Simulation summary

Task: estimate the TASK result for NaSrHfNbO6 in P4/nmm.
Answer: theoretical band gap 1.95 eV

Q: What does DFT-r2SCAN give for beta-tridymite SiO2 in P63/mmc (+1.5% shear strain between [11-20] and [0001])?
A: The theoretical band gap is 6.05 eV.
Experimentally, unstrained SiO2 (phase not stated) has a band gap of 9.0 eV (300 K).

Q: What does HSE06+D3(BJ) give for BiSb3S3 in R-3m (-1% biaxial strain in the (0001) plane)?
A: The theoretical band gap is 0.00 eV.

Task: estimate the r²SCAN+D3(BJ)-ATM result for C5H4N2O2 in P2_1/m.
Answer: theoretical band gap 3.13 eV

Q: What does DFT-HSE06 give for zirconium monotelluride in P6_3mc?
A: The theoretical band gap is 0.21 eV.

Task: estimate the DFT-r2SCAN result for TaPd2 in Immm.
Answer: theoretical band gap 0.00 eV

Q: What does DFT-HSE06 give for LaZn3Al in I4mm (+0.8% uniaxial strain along [110])?
A: The theoretical band gap is 0.00 eV.

Task: estimate the GAM result for LaScWO6 in P312 (on the lattice of LaAlWO6).
Answer: theoretical band gap 3.32 eV